Crystal, Symmetry, Method, Remark, Result
AlLaNiPt, R3m, r2SCAN, -, electronic DOS in a window of about ±0.2 eV centered on the Fermi energy 0.585 states/eV per atom; average Fermi velocity 4.766 10⁵ m/s; polarization-averaged intraband plasma energy 4.949 eV; ab-plane unscreened plasma frequency 5.398 eV; free-carrier plasma energy in the c direction 3.899 eV; directionally averaged resistivity–mean free path product 11.99 10⁻¹⁶ Ω m²
HLiPt, P4/mmm, PET-OMat-S (machine-learned potential), without LO-TO splitting, highest-frequency Γ mode without LO–TO splitting 978 cm-1
L12-ordered AgCu3, -, LDA, -, E_f 0.08 eV atom⁻¹
H2O2ScY, P-4m2, PBEsol, -, εs 20.9